Calculated properties

HfO2 (Pca21), Zr on Hf's site next to Zr on Hf's site, charge -1, spin 1/2, about C1 symmetry, nucleus: Hf with 7 O at 2.06 to 2.23 Å, 3.51 Å from the atom with the most spin / PBEsol on HSE06 geometries (remark: hardly checked against measurements for such a metal; the electron may be partly the host's own; the isotropic part lacks core polarization) / isotropic ¹⁷⁷Hf hyperfine coupling a 28.4 MHz / axial ¹⁷⁷Hf hyperfine coupling b (A∥ = a + 2b) -0.86 MHz